Compound & Space group & Case & Method & Remark & Energy of substitution [eV] \\
\hline
Al₃AsP₂ & P2₁ & C_P (site 2 of 2), 1 of 16 replaced & r²SCAN & doubtful & 2.62 \\
CHf₂NZr₂ & Cmmm & O_N, 1 of 4 replaced & GGA-PBEsol & - & -1.64 \\
CuSc₂Se₄ & I4₁/amd & Cl_Se, 1 of 16 replaced & PET-MAD-S 1.6 (machine-learned potential) & - & -1.75 \\
Ag₂MnS₄Sn & I4̄2m & Al_Sn, 1 of 4 replaced & r²SCAN & - & -1.52 \\